Relaxed structures from a DFT study of AlHI2 adsorbed on Al-terminated NiAl(100)

They can include metastable forms and reference structures, such as a clean host or a free molecule. Learned potentials proposed many of the starting structures, and made any amorphous part.

A slab (Al49HI2Ni36), relaxed in rev-vdW-DF2 with the first 48 atoms held:
88
Lattice="10.3862 0 0 -3.9947 9.5872 0 0 0 27.5" pbc="T T F"
Al 1.997 0.4 6
Al 5.992 1.198 6
Al -0.399 1.997 6
Al 3.595 2.796 6
Al 7.59 3.595 6
Al 1.198 4.394 6
Al 5.193 5.193 6
Al -1.198 5.992 6
Al 2.796 6.791 6
Al 6.791 7.59 6
Al 0.399 8.389 6
Al 4.394 9.188 6
Ni 0 0 7.44
Ni 3.995 0.799 7.44
Ni 7.989 1.598 7.44
Ni 1.598 2.397 7.44
Ni 5.593 3.196 7.44
Ni -0.799 3.995 7.44
Ni 3.196 4.794 7.44
Ni 7.19 5.593 7.44
Ni 0.799 6.392 7.44
Ni 4.794 7.19 7.44
Ni -1.598 7.989 7.44
Ni 2.397 8.788 7.44
Al 1.997 0.4 8.881
Al 5.992 1.198 8.881
Al -0.399 1.997 8.881
Al 3.595 2.796 8.881
Al 7.59 3.595 8.881
Al 1.198 4.394 8.881
Al 5.193 5.193 8.881
Al -1.198 5.992 8.881
Al 2.796 6.791 8.881
Al 6.791 7.59 8.881
Al 0.399 8.389 8.881
Al 4.394 9.188 8.881
Ni 0 0 10.321
Ni 3.995 0.799 10.321
Ni 7.989 1.598 10.321
Ni 1.598 2.397 10.321
Ni 5.593 3.196 10.321
Ni -0.799 3.995 10.321
Ni 3.196 4.794 10.321
Ni 7.19 5.593 10.321
Ni 0.799 6.392 10.321
Ni 4.794 7.19 10.321
Ni -1.598 7.989 10.321
Ni 2.397 8.788 10.321
Al 1.999 0.401 11.777
Al 5.982 1.184 11.768
Al -0.401 2.02 11.756
Al 3.58 2.773 11.751
Al 7.599 3.611 11.768
Al 1.189 4.379 11.767
Al 5.209 5.216 11.751
Al -1.197 5.97 11.756
Al 2.807 6.805 11.768
Al 6.79 7.588 11.778
Al 0.421 8.396 11.757
Al 4.373 9.181 11.756
Ni 5.56 3.217 13.143
Ni 3.228 4.771 13.143
Ni 10.366 0.014 13.164
Ni 7.988 1.599 13.197
Ni 0.8 6.391 13.197
Ni -1.578 7.976 13.165
Ni 3.972 0.783 13.278
Ni 1.592 2.37 13.278
Ni 7.196 5.62 13.279
Ni 4.817 7.206 13.278
Ni -0.799 3.995 13.371
Ni 2.397 8.788 13.371
Al 5.974 1.264 14.585
Al -0.404 1.965 14.603
Al 3.606 2.812 14.592
Al 7.522 3.587 14.585
Al 1.266 4.402 14.585
Al 5.182 5.177 14.592
Al -1.194 6.025 14.604
Al 2.815 6.725 14.585
Al 0.372 8.372 14.604
Al 4.423 9.204 14.603
Al 1.992 0.391 14.713
Al 6.797 7.599 14.714
Al -2.799 8.793 16.896
I 9.034 0.898 17.069
I -0.245 7.085 17.067
H -2.79 8.793 18.491

A slab (Al49HI2Ni36), relaxed in rev-vdW-DF2 with the first 48 atoms held:
88
Lattice="10.3862 0 0 -3.9947 9.5872 0 0 0 27.5" pbc="T T F"
Al 1.997 0.4 6
Al 5.992 1.198 6
Al -0.399 1.997 6
Al 3.595 2.796 6
Al 7.59 3.595 6
Al 1.198 4.394 6
Al 5.193 5.193 6
Al -1.198 5.992 6
Al 2.796 6.791 6
Al 6.791 7.59 6
Al 0.399 8.389 6
Al 4.394 9.188 6
Ni 0 0 7.44
Ni 3.995 0.799 7.44
Ni 7.989 1.598 7.44
Ni 1.598 2.397 7.44
Ni 5.593 3.196 7.44
Ni -0.799 3.995 7.44
Ni 3.196 4.794 7.44
Ni 7.19 5.593 7.44
Ni 0.799 6.392 7.44
Ni 4.794 7.19 7.44
Ni -1.598 7.989 7.44
Ni 2.397 8.788 7.44
Al 1.997 0.4 8.881
Al 5.992 1.198 8.881
Al -0.399 1.997 8.881
Al 3.595 2.796 8.881
Al 7.59 3.595 8.881
Al 1.198 4.394 8.881
Al 5.193 5.193 8.881
Al -1.198 5.992 8.881
Al 2.796 6.791 8.881
Al 6.791 7.59 8.881
Al 0.399 8.389 8.881
Al 4.394 9.188 8.881
Ni 0 0 10.321
Ni 3.995 0.799 10.321
Ni 7.989 1.598 10.321
Ni 1.598 2.397 10.321
Ni 5.593 3.196 10.321
Ni -0.799 3.995 10.321
Ni 3.196 4.794 10.321
Ni 7.19 5.593 10.321
Ni 0.799 6.392 10.321
Ni 4.794 7.19 10.321
Ni -1.598 7.989 10.321
Ni 2.397 8.788 10.321
Al 3.595 2.803 11.748
Al 1.996 0.382 11.761
Al 5.994 1.207 11.755
Al -0.398 1.999 11.769
Al 7.596 3.592 11.751
Al 1.209 4.404 11.779
Al 5.194 5.194 11.773
Al -1.185 5.995 11.773
Al 2.779 6.789 11.781
Al 6.794 7.601 11.76
Al 0.386 8.373 11.773
Al 4.39 9.183 11.762
Ni 3.998 0.809 13.195
Ni 7.992 1.579 13.238
Ni 1.626 2.377 13.186
Ni 5.581 3.205 13.225
Ni 7.195 5.614 13.237
Ni 4.802 7.17 13.225
Ni 2.358 8.813 13.209
Ni 10.371 0.011 13.263
Ni -0.789 4.006 13.266
Ni 3.224 4.8 13.271
Ni 0.787 6.378 13.349
Ni -1.609 7.96 13.315
Al 7.578 3.573 14.536
Al 2.013 0.414 14.591
Al 5.977 1.216 14.607
Al -0.378 2 14.616
Al 3.593 2.776 14.602
Al 1.239 4.343 14.616
Al 2.814 6.822 14.62
Al 6.755 7.62 14.605
Al 0.395 8.426 14.616
Al 4.351 9.175 14.588
Al 5.191 5.149 14.699
Al -1.214 5.963 14.657
H 6.656 7.612 16.304
Al 6.058 6.062 16.918
I -1.626 5.484 17.341
I 5.043 6.701 19.132

A slab (Al49HI2Ni36), relaxed in rev-vdW-DF2 with the first 48 atoms held:
88
Lattice="10.3862 0 0 -3.9947 9.5872 0 0 0 27.5" pbc="T T F"
Al 1.997 0.4 6
Al 5.992 1.198 6
Al -0.399 1.997 6
Al 3.595 2.796 6
Al 7.59 3.595 6
Al 1.198 4.394 6
Al 5.193 5.193 6
Al -1.198 5.992 6
Al 2.796 6.791 6
Al 6.791 7.59 6
Al 0.399 8.389 6
Al 4.394 9.188 6
Ni 0 0 7.44
Ni 3.995 0.799 7.44
Ni 7.989 1.598 7.44
Ni 1.598 2.397 7.44
Ni 5.593 3.196 7.44
Ni -0.799 3.995 7.44
Ni 3.196 4.794 7.44
Ni 7.19 5.593 7.44
Ni 0.799 6.392 7.44
Ni 4.794 7.19 7.44
Ni -1.598 7.989 7.44
Ni 2.397 8.788 7.44
Al 1.997 0.4 8.881
Al 5.992 1.198 8.881
Al -0.399 1.997 8.881
Al 3.595 2.796 8.881
Al 7.59 3.595 8.881
Al 1.198 4.394 8.881
Al 5.193 5.193 8.881
Al -1.198 5.992 8.881
Al 2.796 6.791 8.881
Al 6.791 7.59 8.881
Al 0.399 8.389 8.881
Al 4.394 9.188 8.881
Ni 0 0 10.321
Ni 3.995 0.799 10.321
Ni 7.989 1.598 10.321
Ni 1.598 2.397 10.321
Ni 5.593 3.196 10.321
Ni -0.799 3.995 10.321
Ni 3.196 4.794 10.321
Ni 7.19 5.593 10.321
Ni 0.799 6.392 10.321
Ni 4.794 7.19 10.321
Ni -1.598 7.989 10.321
Ni 2.397 8.788 10.321
Al 1.997 0.386 11.773
Al 5.984 1.199 11.779
Al -0.404 1.992 11.784
Al 3.588 2.787 11.761
Al 7.583 3.586 11.763
Al 1.197 4.382 11.754
Al 5.192 5.209 11.756
Al -1.203 6 11.769
Al 2.797 6.801 11.753
Al 6.799 7.596 11.773
Al 0.413 8.393 11.778
Al 4.406 9.191 11.763
Ni 5.567 3.235 13.219
Ni -0.806 3.995 13.203
Ni 3.188 4.804 13.175
Ni 7.182 5.57 13.22
Ni 0.809 6.364 13.204
Ni -0.003 0.025 13.314
Ni 3.958 0.798 13.287
Ni 7.989 1.576 13.273
Ni 1.584 2.361 13.261
Ni 4.782 7.216 13.262
Ni -1.549 7.993 13.3
Ni 2.457 8.792 13.261
Al 5.961 1.23 14.594
Al 3.578 2.842 14.584
Al 7.574 3.591 14.61
Al 1.204 4.383 14.6
Al 5.173 5.215 14.609
Al -1.186 5.963 14.618
Al 2.781 6.754 14.592
Al 6.81 7.557 14.561
Al 0.473 8.367 14.613
Al 1.993 0.384 14.664
Al -0.42 2.071 14.698
Al 4.409 9.188 14.661
Al -0.353 1.749 17.222
I 2.072 0.411 17.389
I 4.323 9.162 17.387
H -0.503 2.491 18.623

A slab (Al49HI2Ni36), relaxed in rev-vdW-DF2 with the first 48 atoms held:
88
Lattice="10.3862 0 0 -3.9947 9.5872 0 0 0 27.5" pbc="T T F"
Al 1.997 0.4 6
Al 5.992 1.198 6
Al -0.399 1.997 6
Al 3.595 2.796 6
Al 7.59 3.595 6
Al 1.198 4.394 6
Al 5.193 5.193 6
Al -1.198 5.992 6
Al 2.796 6.791 6
Al 6.791 7.59 6
Al 0.399 8.389 6
Al 4.394 9.188 6
Ni 0 0 7.44
Ni 3.995 0.799 7.44
Ni 7.989 1.598 7.44
Ni 1.598 2.397 7.44
Ni 5.593 3.196 7.44
Ni -0.799 3.995 7.44
Ni 3.196 4.794 7.44
Ni 7.19 5.593 7.44
Ni 0.799 6.392 7.44
Ni 4.794 7.19 7.44
Ni -1.598 7.989 7.44
Ni 2.397 8.788 7.44
Al 1.997 0.4 8.881
Al 5.992 1.198 8.881
Al -0.399 1.997 8.881
Al 3.595 2.796 8.881
Al 7.59 3.595 8.881
Al 1.198 4.394 8.881
Al 5.193 5.193 8.881
Al -1.198 5.992 8.881
Al 2.796 6.791 8.881
Al 6.791 7.59 8.881
Al 0.399 8.389 8.881
Al 4.394 9.188 8.881
Ni 0 0 10.321
Ni 3.995 0.799 10.321
Ni 7.989 1.598 10.321
Ni 1.598 2.397 10.321
Ni 5.593 3.196 10.321
Ni -0.799 3.995 10.321
Ni 3.196 4.794 10.321
Ni 7.19 5.593 10.321
Ni 0.799 6.392 10.321
Ni 4.794 7.19 10.321
Ni -1.598 7.989 10.321
Ni 2.397 8.788 10.321
Al -1.182 5.996 11.75
Al 1.98 0.403 11.771
Al 5.994 1.211 11.755
Al -0.413 1.983 11.772
Al 3.589 2.811 11.773
Al 7.592 3.576 11.758
Al 1.209 4.405 11.768
Al 5.195 5.181 11.769
Al 2.797 6.782 11.754
Al 6.795 7.595 11.766
Al 0.39 8.386 11.77
Al 4.403 9.194 11.759
Ni 4 0.802 13.197
Ni 1.557 2.415 13.211
Ni -0.788 3.996 13.205
Ni 7.234 5.571 13.155
Ni 4.788 7.189 13.223
Ni -1.61 7.995 13.245
Ni 2.382 8.798 13.223
Ni 7.969 1.58 13.305
Ni 5.59 3.192 13.277
Ni 3.219 4.807 13.313
Ni 0.812 6.404 13.271
Ni 6.394 9.567 13.322
Al 2.017 0.429 14.617
Al 5.96 1.203 14.611
Al -0.41 2.013 14.618
Al 3.555 2.78 14.604
Al 7.609 3.618 14.594
Al 1.185 4.397 14.614
Al 5.26 5.199 14.614
Al -1.205 5.977 14.594
Al 2.804 6.809 14.588
Al 6.81 7.527 14.613
Al 4.387 9.16 14.586
Al 0.34 8.363 14.652
H 5.919 1.125 16.327
Al 1.043 9.283 16.89
I 3.573 7.965 17.162
I 4.23 0.415 19.159

A slab (Al49HI2Ni36), relaxed in rev-vdW-DF2 with the first 48 atoms held:
88
Lattice="10.3862 0 0 -3.9947 9.5872 0 0 0 27.5" pbc="T T F"
Al 1.997 0.4 6
Al 5.992 1.198 6
Al -0.399 1.997 6
Al 3.595 2.796 6
Al 7.59 3.595 6
Al 1.198 4.394 6
Al 5.193 5.193 6
Al -1.198 5.992 6
Al 2.796 6.791 6
Al 6.791 7.59 6
Al 0.399 8.389 6
Al 4.394 9.188 6
Ni 0 0 7.44
Ni 3.995 0.799 7.44
Ni 7.989 1.598 7.44
Ni 1.598 2.397 7.44
Ni 5.593 3.196 7.44
Ni -0.799 3.995 7.44
Ni 3.196 4.794 7.44
Ni 7.19 5.593 7.44
Ni 0.799 6.392 7.44
Ni 4.794 7.19 7.44
Ni -1.598 7.989 7.44
Ni 2.397 8.788 7.44
Al 1.997 0.4 8.881
Al 5.992 1.198 8.881
Al -0.399 1.997 8.881
Al 3.595 2.796 8.881
Al 7.59 3.595 8.881
Al 1.198 4.394 8.881
Al 5.193 5.193 8.881
Al -1.198 5.992 8.881
Al 2.796 6.791 8.881
Al 6.791 7.59 8.881
Al 0.399 8.389 8.881
Al 4.394 9.188 8.881
Ni 0 0 10.321
Ni 3.995 0.799 10.321
Ni 7.989 1.598 10.321
Ni 1.598 2.397 10.321
Ni 5.593 3.196 10.321
Ni -0.799 3.995 10.321
Ni 3.196 4.794 10.321
Ni 7.19 5.593 10.321
Ni 0.799 6.392 10.321
Ni 4.794 7.19 10.321
Ni -1.598 7.989 10.321
Ni 2.397 8.788 10.321
Al 5.996 1.204 11.744
Al 1.986 0.404 11.77
Al -0.402 1.985 11.768
Al 3.599 2.804 11.765
Al 7.597 3.606 11.779
Al 1.2 4.396 11.761
Al 5.182 5.187 11.768
Al -1.196 5.995 11.77
Al 2.805 6.782 11.771
Al 6.792 7.593 11.761
Al 0.388 8.371 11.758
Al 4.4 9.195 11.765
Ni 4.008 0.792 13.168
Ni 2.386 8.798 13.168
Ni 7.96 1.61 13.253
Ni 1.596 2.429 13.263
Ni 5.615 3.173 13.252
Ni -0.766 3.985 13.266
Ni 3.16 4.771 13.29
Ni 7.169 5.62 13.267
Ni 0.832 6.368 13.29
Ni 4.824 7.201 13.265
Ni -1.633 8.011 13.29
Ni 6.385 9.547 13.291
Al 2.027 0.434 14.602
Al 5.969 1.164 14.61
Al -0.412 1.96 14.575
Al 3.628 2.754 14.604
Al 7.586 3.591 14.647
Al 5.163 5.166 14.575
Al -1.183 6.015 14.557
Al 2.817 6.831 14.603
Al 0.41 8.405 14.58
Al 4.343 9.202 14.604
Al 1.202 4.381 14.674
Al 6.778 7.59 14.675
H -1.166 6.038 16.249
Al 8.315 4.697 16.928
I 0.895 3.945 17.319
I 6.51 7.156 17.323
